Relaxed structures from a DFT study of the reaction H* + H* → H2(g) (recombinative desorption) at two top atoms that face each other across a trough (In-H and As-H) on otherwise clean InAs(110)

They can include metastable forms and reference structures, such as a clean host or a free molecule. Learned potentials proposed many of the starting structures, and made any amorphous part.

A slab (As30H14In30), relaxed in r2SCAN+rVV10 with the first 24 atoms held:
74
Lattice="12.9031 0 0 0 12.1652 0 0 0 25" pbc="T T F"
H 0 1.01 6
H 4.301 1.01 6
H 8.602 1.01 6
H 0 7.093 6
H 4.301 7.093 6
H 8.602 7.093 6
H 2.151 3.679 6.18
H 6.452 3.679 6.18
H 10.753 3.679 6.18
H 2.151 9.761 6.18
H 6.452 9.761 6.18
H 10.753 9.761 6.18
In 0 0 7.429
In 4.301 0 7.429
In 8.602 0 7.429
As 2.151 4.562 7.429
As 6.452 4.562 7.429
As 10.753 4.562 7.429
In 0 6.083 7.429
In 4.301 6.083 7.429
In 8.602 6.083 7.429
As 2.151 10.645 7.429
As 6.452 10.645 7.429
As 10.753 10.645 7.429
In 2.149 2.96 9.547
In 6.46 2.957 9.539
In 10.748 2.956 9.539
In 2.16 9.013 9.509
In 6.439 9.026 9.533
In 10.755 9.027 9.534
As -0.001 1.433 9.601
As 4.304 1.437 9.598
As 8.604 1.424 9.605
As 0.002 7.502 9.616
As 4.302 7.489 9.62
As 8.599 7.516 9.604
As 2.152 4.435 11.74
As 6.467 4.448 11.713
As 10.74 4.449 11.719
In 8.602 5.996 11.732
In 12.901 5.967 11.742
As 2.152 10.522 11.678
As 6.458 10.504 11.732
As 10.747 10.505 11.734
In 4.315 12.039 11.689
In 12.893 12.038 11.695
In 8.6 12.052 11.72
In 4.309 5.963 11.759
As 0.017 1.497 13.788
As 4.318 1.492 13.79
As 8.571 1.451 13.848
In 2.208 8.911 13.778
In 10.727 2.978 13.941
As 4.32 7.396 13.942
As 8.587 7.5 13.915
As 12.902 7.484 13.919
In 6.401 8.997 13.939
In 10.746 9.012 13.947
In 2.187 3.052 14.025
In 6.442 3.065 13.984
In 8.59 11.648 15.536
In 4.577 11.782 15.522
In 12.65 11.775 15.502
In 0.037 5.48 15.626
In 8.562 5.498 15.618
As 2.163 10.697 15.801
In 4.299 5.872 16.156
As 2.187 4.237 16.333
As 6.412 4.244 16.308
As 10.746 4.228 16.272
As 6.496 10.285 16.308
As 10.707 10.312 16.303
H 2.165 9.764 16.988
H 4.279 7.033 17.457
